Computed values

r2SCAN+rVV10 gives orthorhombic PrGeBi [#63] a G of 42 GPa and an elastic modulus of 105 GPa.
r2SCAN meta-GGA gives orthorhombic Ho₂Ni₂Pb [#65] a mean atomic volume of 20.3 Å³ per atom.
r2SCAN meta-GGA gives ilmenite-type ZnTiO₃ [#148] a separation between the self-trapped electron level and the bottom of the conduction band of 1.31 eV, a self-trapping energy E_ST for electrons of 0.50 eV and a Ti-site electron polaron level below the conduction band edge of 1.31 eV.
r2SCAN meta-GGA predicts that the (100) surface of Nd11Ir4In9 [Cmmm] has a surface energy γ of 1.04 J/m^2.
r2SCAN+rVV10 gives orthorhombic ZrBi [#63] a mean E_vac for a set of vacancies of 1.99 eV.
r2SCAN meta-GGA gives hexagonal Ir₇Sn₄B₃ (11-20) [#176] a surface energy γ of 1.52 J/m^2.
r2SCAN+rVV10, without spin-orbit coupling, averaged at 300 K, over all directions predicts that tetragonal BaAgTeF [#129] has an average hole effective mass of 0.69 m₀.
HSE06 with spin-orbit coupling where it matters, at 300 K gives tetragonal Ba₃In₂O₅Cl₂ [#139] an n-type DOS effective mass m_d* at the HSE06 level of 0.35 m₀.
r2SCAN+rVV10 predicts that monoclinic Ba₂Rh₂In [#15] has a bulk modulus of 57 GPa.
r2SCAN meta-GGA predicts that triclinic ScIn₁₇Al₆O₃₆ [#1] has a mean atomic volume of 11.8 Å³ per atom.
r2SCAN+rVV10 predicts that C11b U₂Mo has a mean atomic volume of 18.7 Å³ per atom.
r2SCAN meta-GGA gives tetragonal TbTiP [#129] a G of 66 GPa and an elastic modulus of 165 GPa.